DFT results

- TiIn (001) surface (Pmma), d_slab = 10.2 Å: GGA-PBEsol surface energy γ 1.27 J m-2
- KInAu2I4 (I222): GW (G0W0 from PBE) (remark: doubtful: the step to a band edge, which was taken from another method's bands, may not hold here) calculated E_gap 3.45 eV